[HISS] ilmenite-type zinc metasilicate (space group R-3), substitutional tantalum impurity at the zinc site (Ta(Zn)), substitution level 1/8: theoretical largest energy gap near the Fermi level = 4.640 eV, theoretical HOMO-LUMO gap = 1.757 eV, net μ_spin per cell = 3 Bohr magnetons, largest on-site spin moment = 1.344 Bohr magnetons
[PBEsol+D3(BJ)] Rb10CuAuO4Te2 (space group I4/mmm) (remark: doubtful): directionally averaged hole effective mass (harmonic mean) = 2.869 m_0
[r²SCAN] V2CS2 (space group P-3m1), two-dimensional (2D) nanosheet, 3 monolayers: work function Φ = 5.60 eV
[PET-OMat-S (machine-learned potential)] TiWCoRu5Al4 (space group Pmm2): shear modulus (VRH average) = 105.1 GPa, E_Hill = 269.9 GPa, highest Gamma-point phonon wavenumber of the calculated cell = 374.8 cm^-1, mixing enthalpy with respect to Pmmm TiWRu6Al4 and Pmmm TiWCo6Al4 = -3.451 meV/atom, isotropic Poisson ratio (VRH) = 0.284, isotropic aggregate VP = 6.197 km s⁻¹
[LDA] Y3AgGa12 (space group P4/mmm), neutral silver on the yttrium site (Ag(Y)) (site 2 of 2), 32 atoms per supercell, pure elements as reference (remark: doubtful: it includes the strain energy of another functional's geometry): energy of formation = 3.12 eV
[r²SCAN] FePt3 (space group P63/mmc), neutral Pt vacancy, 24-atom cell (remark: doubtful): net μ_spin per cell = 27.57 Bohr magnetons
[HSE06] Yb2Pd2In (space group P4/mbm): density of states within about 0.4 eV of the Fermi energy = 0.376 states/eV per atom
[rev-vdW-DF2] La3Pt4Zn4 (space group C2/m), neutral lanthanum self-interstitial (La(i)), 33-site supercell: density of states within about 0.4 eV of the Fermi energy = 0.543 states/eV per atom
[PBEsol] TaW2Mo (space group Fm-3m), (110) surface, 6.7 Å film: work function Φ = 4.80 eV
[r²SCAN+SOC] Pd2Ag5 (space group P-1), neutral Ag vacancy (next to 8 Ag and 4 Pd), 28-atom cell, Ag-rich (remark: doubtful: it includes the strain energy of another functional's geometry): energy of formation = 1.13 eV
[r²SCAN] ScTa3Nb5 (space group Imm2): atomic volume = 18.6 Å^3/atom
[r²SCAN] sulvanite-type copper vanadium telluride (space group P-43m), substitutional zinc impurity at the copper site (Zn(Cu)), substitution level 1/12: theoretical HOMO-LUMO gap = 0.058 eV
[EV93] scheelite-type lutetium orthovanadate (space group I4_1/a), substitutional carbon impurity at the oxygen site (C(O)), substitution level 1/16: net μ_spin per cell = 1.992 Bohr magnetons
[PBEsol] ScAu2Zn2Ga (space group P-3m1), (11-20) face, thickness t = 4.5 Å: work function Φ = 4.28 eV
[optB88-vdW] ordered Mg0.4Cd0.6S0.8Te0.2 (space group R3m), (11-20) face, thickness t = 6.3 Å: CBM depth below vacuum = 3.73 eV
[HSE06+D3] ZrOTe (space group P4/nmm): theoretical energy gap = 1.30 eV